Computed values

Calculations on Be2Ta4C5 (P-3m1) (wavelength: 633, thickness: 10) with r2SCAN yield a smallest principal plasma frequency ħω_p of 2.76 eV, a principal plasma energy ratio ħω_p,mid/ħω_p,max of 1, a reflectance at 633 nm of 70 %, a −ε′/ε″ (633 nm) of 0.65, a perceptual lightness L* of 83 and an a* (+ red, − green) of 0.00.